Calculated properties

With DFT-PBEsol, we obtain for the band of the O-H stretch of OH bonded to Hf and Si (one mode per cell) at the reacting site before the step Hf-O-H* + InMe3 → Hf-O-InMe2* + CH4 (earlier: HfCl4 binds at O-H and loses Cl as HCl, then H2O replaces the grafted group's Cl with OH, releasing HCl (three times)) on α-cristobalite SiO2(101) with 4.9 single silanols per nm² (1.6 nm² cell) a mean length of the stretching bonds of 0.982 Å.